DFT results

Fr2ZnSe2 [Ibam] by HSE06 → computed widest band gap in the vicinity of the Fermi level 2.624 eV, computed energy gap between occupied and unoccupied states 2.624 eV